SiGe (F-43m) with Bi replacing 3.12% of the Ge atoms (7.3×10²⁰ cm⁻³), ordered alloy phase, periodic dopants in the neutral charge state, undoped r2SCAN lattice vectors, spin-orbit effects omitted | r2SCAN meta-GGA (remark: not checked against measurements) | Fermi level above the conduction band edge (undoped host with as many electrons in jellium): 0.234 eV
Ge-doped β-Ga2O3 (C2/m, 4.17% of Ga sites substituted, 1.6×10²¹ cm⁻³), neutral impurity under periodic boundary conditions, site surrounded by 4 O, site-symmetry group m (Cs), cell held at the undoped r2SCAN lattice, without spin-orbit coupling | TASK on r²SCAN geometries (remark: not checked against measurements; another form is close in energy, and other methods may prefer it) | Fermi level above the conduction band edge (undoped host with as many electrons in rigid bands): 1.279 eV | density of states at the Fermi level (undoped host with as many electrons in rigid bands): 2.4e+21 per eV per cm³
heavily doped β-Ga2O3 (C2/m) in which Zr occupies 2.5% of the Ga positions (N_Zr = 9.5×10²⁰ cm⁻³), neutral dopant in a periodic supercell, site coordinated by 6 O, undoped r2SCAN lattice parameters, without SOC | LAK on r²SCAN geometries (remark: not checked against measurements) | Fermi level above the conduction band edge (undoped host with as many electrons in jellium): 1.026 eV
GaAs (F-43m) with Se on 3.12% of the As sites (6.9×10²⁰ cm⁻³), periodic array of neutral dopants, at the undoped r2SCAN lattice, no spin-orbit coupling | HSE06 on r²SCAN geometries (remark: not checked against measurements; the sampled k-points may miss some valleys) | Fermi level above the conduction band edge (undoped host with as many electrons in jellium): 0.732 eV
SiGe (F-43m) with Sb replacing 1.56% of the Si atoms (3.7×10²⁰ cm⁻³), ordered alloy phase, periodic dopants in the neutral charge state, undoped r2SCAN lattice vectors, spin-orbit effects omitted | r2SCAN meta-GGA (remark: not checked against measurements) | Fermi level above the conduction band edge (undoped host with as many electrons in jellium): 0.150 eV
Si3Ge (P-4m2) with As on 12.5% of the Ge sites (1.5×10²¹ cm⁻³), ordered alloy, periodic array of neutral dopants, at the undoped r2SCAN lattice, no spin-orbit coupling | TASK on r²SCAN geometries (remark: not checked against measurements; the sampled k-points may miss some valleys) | Fermi level above the conduction band edge (undoped host with as many electrons in jellium): 0.622 eV
InGaZnO4:Ta (R3m) at a doping concentration of 7.7×10²⁰ cm⁻³ (6.25% of In replaced), Ga and Zn on separate crystal planes, periodically arranged neutral dopants, cell fixed to the undoped r2SCAN one, spin-orbit interaction omitted | LAK on r²SCAN geometries (remark: not checked against measurements) | Fermi level above the conduction band edge (undoped host with as many electrons in jellium): 1.390 eV
Ge-doped β-Ga2O3 (C2/m, 8.33% of Ga sites substituted, 3.2×10²¹ cm⁻³), neutral impurity under periodic boundary conditions, site surrounded by 4 O, site-symmetry group m (Cs), cell held at the undoped r2SCAN lattice, without spin-orbit coupling | r2SCAN meta-GGA (remark: not checked against measurements; another form is close in energy, and other methods may prefer it) | Fermi level above the conduction band edge (undoped host with as many electrons in jellium): 1.909 eV
Fd-3m Ge with [Sb_Ge] = 1.4×10²¹ cm⁻³ (3.12% of lattice sites), regularly spaced neutral dopants, constrained to the pristine r2SCAN cell, no SO coupling, CBM assigned to the L point | HSE06 on r²SCAN geometries (remark: not checked against measurements; the sampled k-points may miss some valleys) | Fermi level above the conduction band edge (undoped host with as many electrons in jellium): 0.501 eV
zinc-blende SiC (3C, F-43m) with 3.7% P substitution on the C sublattice (1.8×10²¹ dopants/cm³), periodic neutral impurities, r2SCAN lattice of the undoped host, spin-orbit coupling neglected | LAK on r²SCAN geometries (remark: not checked against measurements) | Fermi level above the conduction band edge (undoped host with as many electrons in rigid bands): 0.694 eV | density of states at the Fermi level (undoped host with as many electrons in rigid bands): 4.4e+21 per eV per cm³
InP (F-43m) with Te replacing 1.56% of the P atoms (3.1×10²⁰ cm⁻³), neutral dopants in a periodic supercell, lattice constants fixed at the undoped r2SCAN+rVV10 values, without SOC | r2SCAN meta-GGA (remark: not checked against measurements; the sampled k-points may miss some valleys) | Fermi level above the conduction band edge (undoped host with as many electrons in jellium): 0.819 eV
Si (Fd-3m) with Sb on 1.56% of the Si sites (7.7×10²⁰ cm⁻³), periodic array of neutral dopants, at the undoped r2SCAN lattice, no spin-orbit coupling | LAK on r²SCAN geometries (remark: not checked against measurements) | Fermi level above the conduction band edge (undoped host with as many electrons in jellium): 0.233 eV